{"formula": "NiSiGe", "sg": "P4/mmm, #123", "case": "superlattice with 2/2 periodicity", "xc": "r²SCAN", "B0 [GPa]": 138}
{"formula": "tetragonal germanium phosphide", "lab value": "GeP (C2/m): formation enthalpy -0.109 eV/atom (298.15 K)", "xc": "r²SCAN", "enthalpy of formation [eV per atom]": 0.08}